Within ωB97X-D3(BJ), gaseous HfCl(OH)2 (name: chlorodihydroxohafnium) is found to have a Hirshfeld charge of the hafnium atom of 0.65 e, a Hirshfeld charge of the chlorine atom of -0.25 e, a Hirshfeld charge per hydroxo ligand of -0.20 e, a Hirshfeld spin on Hf of 0.95, a Hirshfeld spin on Cl of 0.02 and a ρ_spin per OH ligand (Hirshfeld) of 0.01.
Within ωB97M-V//PBE0-D3(BJ), the gas-phase reaction Cd(OtBu)2 → Cd(OH)(OtBu) + Me2C=CH2 (remark: not checked against measurements) is found to have an enthalpy of activation at 298 K (one step) of 248.5 kJ mol⁻¹, a Gibbs free energy of activation at 298 K and 1 bar (one step) of 243 kJ mol⁻¹, a Gibbs free energy of activation at 500 K and 1 bar (one step) of 239 kJ mol⁻¹ and a Gibbs free energy of activation at 700 K and 1 bar (one step) of 235 kJ mol⁻¹.